DFT results

1. surface step Mo(C6H6)2* → Mo(cyclo[CCHCHCHCHCH])(C6H6)* + H* on an Mo(110) surface pre-dosed with 9.1 NH per nm², 1.75 nm² of surface per periodic cell: harmonic transition-state theory on optB88-vdW//rev-vdW-DF2 (remark: the same calculation in rev-vdW-DF2 missed its lab check on clean surfaces' barriers; the layer has a lower arrangement that the search missed; the barrier may be too high, as the path starts above the reactants' lowest state; the layer rearranges into a higher form than its reference, and a lower one may exist; any barrier to entering the layer is left out; may be too fast, as any rise to the separated fragments isn't counted) log10 of the reactive sticking probability at 300 °C, assuming no blocking by the layer -0.2